Computed values

DFT-LDA run on Ge2SSe [Pm], sheet, 1 layer finished: electron band mass = 0.22 m_0
GGA-PBE run on cesium tin lead fluoride Cs4SnPb3F12 [Im-3m] finished: electron band mass = 0.38 m_0
r²SCAN+D3(BJ) run on Hf2SSe3 [Pm], sheet, 1 layer finished: electron band mass = 0.38 m_0
r²SCAN+rVV10 run on ordered Sn0.5Si0.5O2 [Immm] finished: electron band mass = 0.31 m_0
rVV10 run on SnBiSbTe4 [R3m] (remark: doubtful: the gap is so narrow that the bands may be inverted) finished: electron band mass = 0.11 m_0
GGA-PBEsol run on ordered TlCl0.5Br0.5 [R-3m] (remark: doubtful) finished: electron band mass = 0.30 m_0
GGA-PBEsol run on zinc scandium gallium oxide Zn2ScGa3O8 [R-3m] finished: electron band mass = 0.25 m_0
GGA-PBE run on ordered Al0.75Ga0.25As [P-43m] finished: electron band mass = 0.14 m_0
rev-vdW-DF2 run on orthorhombic Sb2Se3 [Pnma], sheet, 1 layer finished: electron band mass = 0.14 m_0
GGA-PBEsol run on Ga3Sc2AlP5N [P31m] (remark: doubtful: the gap is so narrow that the bands may be inverted) finished: electron band mass = 0.11 m_0
r2SCAN meta-GGA run on cesium tin lead bromide Cs4Sn3PbBr12 [Im-3m] finished: electron band mass = 0.16 m_0
DFT-LDA run on Mg2TiGeO6 [R3] (remark: doubtful) finished: electron band mass = 2.11 m_0
PBE+U run on LiFeF4 [Cmmm] (remark: not the ground state; doubtful) finished: electron band mass = 5.13 m_0
PBE+D3(BJ) run on lead tin iodide Pb3SnI8 [P2/m] finished: electron band mass = 0.34 m_0
r²SCAN+rVV10 run on WMoSe4 [C2/m], sheet, 1 layer finished: electron band mass = 0.43 m_0
PBE+D3(BJ) run on ordered Cd0.25Hg0.75I0.75Br1.25 [Pmm2] finished: electron band mass = 0.23 m_0
PBE+D3 run on ordered In0.8Al0.2P0.4As0.6 [I-4m2] finished: electron band mass = 0.04 m_0
GGA-PBE run on ordered Mg0.5Zn0.5SnO3 [R3] finished: electron band mass = 0.23 m_0
GGA-PBEsol run on ordered In0.5Ga0.5ScO3 [R3] finished: electron band mass = 0.38 m_0
GGA-PBEsol run on CsTlClI [P4mm] finished: electron band mass = 0.35 m_0
GGA-PBEsol run on ZnCdGeSiO6 [Pc] finished: electron band mass = 0.25 m_0
PW91 run on ordered InTe0.5Se0.5 [R3m], sheet, 3 layers finished: electron band mass = 0.13 m_0
GLLB-SC run on GeSiO3 [R-3], sheet, 2 layers finished: electron band mass = 1.04 m_0
r2SCAN meta-GGA run on ordered W0.5Mo0.5S1.75Se0.25 [Pm] (remark: doubtful) finished: electron band mass = 0.58 m_0